DFT results

tetragonal Pt4Pd4Bi(100) surface [I4/mmm, No. 139] (8.5 Å thick) was studied in r2SCAN, where its surface energy equals 1.65 J m⁻². Within PBEsol, trigonal Mn2AlO6(10-10) surface [P-31m, No. 162] (8.1 Å thick) is found to have a magnetic moment per atom of 0.56 μB/atom. Within r2SCAN, a (110) film of Ag3CuAl2 (about 9 Å thick (on the ordered crystal's own axes), with Pt for the outermost Ag) (remark: doubtful) is found to have a DOS near EF (about ±0.2 eV) of 0.262 states/eV per atom. Within r2SCAN, trigonal Ni3Cu2Ga(10-10) surface [P-3m1, No. 164] (10.3 Å thick) is found to have a DOS near EF (about ±0.2 eV) of 0.490 states/eV per atom. monoclinic In3Ga3SeTe5 [Cm, No. 8] was studied in PET-OMAD-S+D3(BJ) (machine-learned potential), where its lowest zone-centre optic mode frequency (negative when imaginary) equals 28.01 cm⁻¹. Within vdW-DF2, orthorhombic Fe2CoNi(110) surface [Pmmm, No. 47] (4.0 Å thick) is found to have a magnetic moment per atom of 1.95 μB/atom. monoclinic Pb2HgS2I2(010) surface [C2/m, No. 12] (4.4 Å thick) was studied in HISS, where its conduction band minimum below the vacuum level equals 3.22 eV. Within r2SCAN, Cd substituting for Pd (next to 8 Pd and 4 Sn) in tetragonal Pd2AgSn [P4/mmm, No. 123] (sublattice concentration 1/16) is found to have a c of 8.648 Å, an average of the 12 shortest interatomic distances from the doping site of 2.888 Å and a change in cell volume per atom of 1.305 %.